formula; system; theory; remark; result
dissociation of SiN(C(CH3)(NCH3))(CH3)* into Me-amd* and Si* on the Ru(10-11) surface; Me-amd: N,N'-dimethylacetamidinate; rev-vdW-DF2; not checked against measurements; ΔE_r (each adsorbed species calculated separately) -0.38 eV
the reaction Al(N(CH3)2)I2* → Al(N(CH3)2)I* + I* on Al/Sc-terminated Al3Sc(111); -; r2SCAN+rVV10//rev-vdW-DF2; this method puts whole depositions too far uphill; ΔE_r (each adsorbed species calculated separately) -0.19 eV
adsorbate-free GaAs(110); reaction Te (adatom) + As (top layer) → Te (top layer) + As (adatom) (an adatom's exchange into the top layer), lateral cell area of 1.35 nm²; RPBE//r2SCAN+rVV10; not checked against measurements; energy of the products relative to the reactants 0.09 eV
amorphous Al2O3 with 7.2 OH/nm²; "reaction [C2H3O2]* + AlMe3 → Me* + [C2H3O2]AlMe2* (AlMe3 = trimethylaluminium) at a full inhibitor layer of acetic acid (bound by AcOH + OH* → C2H3O2* + H2O; 5.4 per nm²), less one molecule per cell,, slab cell with a surface area of 1.11 nm²"; HSE06-D3(BJ)//r2SCAN+rVV10; "not checked against measurements; a chelated product may be lower; one patch of a glass that a learned potential made; other bonds change too; the reference layer relaxed to a lower form; the slab has a lower form"; adsorbed-product state energy with respect to the isolated reactants -0.40 eV
splitting of chemisorbed AlH2(CH3) into adsorbed AlH(CH3) and a hydrogen adatom on Al-terminated RuAl(100); -; RPBE//rev-vdW-DF2; this method puts whole depositions too far uphill; ΔE_r (each adsorbed species calculated separately) 0.75 eV
amorphous Si3N4 with surface densities of 4.3 NH2 and 4.3 NH per nm²; "reaction [CHO2]* + Ru(EtCp)2 → EtCp* + [CHO2]Ru(EtCp) (Ru(EtCp)2 = bis(ethylcyclopentadienyl)ruthenium) at a full inhibitor layer of HCOOH (bound by HCOOH + NH2* → CHO2* + NH3; 4.3 per nm²), less one molecule per cell,, slab cell with a surface area of 1.16 nm²"; ωB97M-V//r2SCAN+rVV10; "not checked against measurements; its edge-sharing tetrahedra may be unusually reactive; one patch of a glass that a learned potential made; the slab has a lower form"; "adsorbed-product state energy with respect to the isolated reactants 2.27 eV; reaction energy from the separated reactants to the separated products 2.83 eV"
the reaction cyclo[CH2CH2CH2CH2CH2CH2CH2CH]* → cyclo[CH2CH2CH2CH2CH2CH2CHCH]* + H* on Rh(211); -; rev-vdW-DF2; not checked against measurements; ΔE_r (each adsorbed species calculated separately) -0.66 eV
HfO2 in the amorphous state; reaction Hf-O + HCl → Hf-Cl + H-O of one molecule with one Hf-O bond, one bond selected for low E_TS, r = 2.21 Å, CN(attacked Hf) = 7 O, CN(leaving O) = 3 Hf, θ(Hf–O–Hf) = 93° and 122° relative to the bond; rev-vdW-DF2 on r2SCAN+rVV10 geometries; "the same calculation in r2SCAN+rVV10 missed its lab check on reaction energies; a learned potential made the glass; other bonds change too; the search is unsure in glasses with a metal; the molecule falls apart with no barrier; the attacked bond doesn't fully break; includes a lasting rearrangement of the glass"; reaction energy ΔE referenced to the isolated molecule and the bare glass, negative if favorable 0.81 eV
the reaction Ir(Me-amd)(CO)2* → Ir(CO)2* + Me-amd* on Ir(111); Me-amd: N,N'-dimethylacetamidinate; rev-vdW-DF2; this method puts whole depositions too far uphill; ΔE_r (each adsorbed species calculated separately) -0.12 eV
the reaction WBr4* → WBr3* + Br* on Si-terminated tetragonal WSi2(112); -; r2SCAN+rVV10//rev-vdW-DF2; "this method puts whole depositions too far uphill; the surface itself rearranges"; ΔE_r (each adsorbed species calculated separately) -2.39 eV
the reaction CH2* → CH* + H* on Ni/Si-terminated NiSi(111); -; r2SCAN+rVV10//rev-vdW-DF2; not checked against measurements; ΔE_r (each adsorbed species calculated separately) -0.02 eV
reaction Cu(hfac)(vtms)* → Cu(hfac)* + vtms* on Al-terminated θ-CuAl2(001); hfac: hexafluoroacetylacetonate, vtms: vinyltrimethylsilane, SiC5H12; rev-vdW-DF2; this method puts whole depositions too far uphill; ΔE_r (each adsorbed species calculated separately) -1.00 eV